compound & case & functional & remark & energy of the transition state relative to the gas-phase reactant [eV] & energy of the transition state less that on the clean surface, both relative to the gas [eV] \\
\hline
reaction Mo((CH3)3CN)2(N(CH3)2)2* → Mo((CH3)3CN)2(CH3NCH2)(N(CH3)2)* + H* on Mo(110) precovered with 11.4 Si per nm² & 1.75 nm² cell & r²SCAN+rVV10//rev-vdW-DF2 & the same calculation in rev-vdW-DF2 missed its lab check on clean surfaces' barriers; the barrier may be too high, as the path starts above the reactants' lowest state & -2.01 & 2.82 \\
the reaction Ru(C2H5)Cp(CO)2* → RuCp(CO)2* + C2H5* on Ru(0001) precovered with 5.0 O per nm² & 1.59 nm² cell & RPBE//rev-vdW-DF2 & - & 1.32 & 1.01 \\